Task: estimate the r²SCAN result for an added Sb atom in CoSi2 (cobalt disilicide) (Fm-3m) (on a Si site, having kicked out the Si atom) (remark: probably only metastable against splitting into two defects).
Answer: Sb offset from the closest perfect-lattice Si site 0.06 Å